DFT results

According to PBEsol, Cd<sub>3</sub>Zn<sub>3</sub>S<sub>5</sub>Se in Cm, #8 (+0.5% biaxial strain in the (001) plane) has a conduction-band effective mass of 0.13 m_e.
At the revPBE level, Na<sub>4</sub>IrO<sub>4</sub> in I4/m, #87 (remark: doubtful: it includes the strain energy of another functional's geometry) shows a formation enthalpy of -1.17 eV atom⁻¹.
According to r²SCAN, Pt2SeTe3 in Pm has a DOS within ~0.4 eV of E<sub>F</sub> of 0.302 states/eV per atom.
At the MACE-MPA-0 (machine-learned potential) level, Pt<sub>2</sub>AgNiSi<sub>4</sub> in Pm, #6 shows a lowest optical-branch frequency at the BZ center (negative for an imaginary mode) of 51.75 cm-1.